Computed values

Task: estimate the HSE06 on r²SCAN geometries result for an O atom (bonded to 3 In; 2.66 Å from the defect) at an O vacancy holding two H (charge 0; as two H on metals; the missing O was bonded to 4 In; nearest metals In at 2.2 Å, In at 2.2 Å, In at 2.2 Å, In at 2.3 Å and In at 3.7 Å) in amorphous In-Ga-Zn oxide (In:Ga:Zn = 4:1:1) (remark: such values missed their lab check; a learned potential made the glass; includes a lasting rearrangement of the glass).
Answer: quadrupole coupling C_Q of ¹⁷O 4.96 MHz